Simulation summary

[r2SCAN+U] Li₅Fe₃F₁₂ in No. 1: mean atomic volume = 10.3 Å3/atom
[r2SCAN+U] Mg₂Ni₃O₈ in No. 160, no spin: calculated minimum direct energy gap = 1.10 eV